Formula, Space group, Functional, Result
barium indate (Ba2In2O5), Pmm2, r²SCAN, number of 2p electrons per oxygen atom in filled states 5.1; band center ε_2p − E_VBM of occupied O states -1.96 eV
Ti4C3P, R-3m, r²SCAN, number of 3d electrons per titanium atom in filled states 2.8; number of 2p electrons per carbon atom in filled states 3.4; centroid of the occupied C 2p PDOS (E_F = 0) -3.40 eV; number of 3p electrons per phosphorus atom in filled states 3.8; centroid of the occupied P 3p PDOS (E_F = 0) -3.72 eV